Simulation summary

Q: What does B3LYP-D4/C-PCM give for the third transition state in the aqueous cleavage of the Si-Sb bond of SiF3-SbH2 (a cluster model of antimony-doped silicon) by HF (3 further explicit waters, etchant at 1 mol/L, associative path; at this point: Si-Sb breaks and 2 H transfers)?
A: The internuclear distance of the scissile Si–Sb bond to the leaving group is 2.709 Å and the imaginary-mode frequency νi (magnitude) is 1135 1/cm.